DFT results

Q: What does r2SCAN+rVV10 give for a Sc(101̄0) contact to 1L MoS₂ (remark: the sheet didn't stay whole)?
A: The rigid work of separation is 3.32 J/m², the interfacial spacing is 1.75 Å, the WF of the contact is 3.69 eV and the vacuum level with the sheet relative to that without it is 1.29 eV.

Q: What does r2SCAN+rVV10 give for a Fe(110) contact to 1L MoSe₂?
A: The rigid work of separation is 1.40 J/m², the interfacial spacing is 2.30 Å, the WF of the contact is 4.91 eV and the vacuum level with the sheet relative to that without it is -0.365 eV.